Computed values

Calculations on ScIn2Se4 (scandium indium selenide) in #166 with rev-vdW-DF2 yield an energy of formation of -0.85 eV/atom.

Calculations on ScNi2 intermetallic in #227 (+2% uniaxial strain along [001]) with r2SCAN yield a density of 6.674 g/cm³, a mean distance to the nearest neighbour of 2.545 Å, a shortest distance from Sc to its first shell of neighbours of 2.827 Å, a longest distance from Sc to its first shell of neighbours of 2.972 Å and a mean transverse strain of -0.676 %.

Calculations on Ta2Nb7 intermetallic in #12 with HSE12s yield a volume of 17.9 Å³/atom.

With MACE-MPA-0 (machine-learned potential), we obtain for Sc2Pt6B in Fm-3m (remark: doubtful: the cell is unstable against strain in DFT) a bulk modulus of 207 GPa.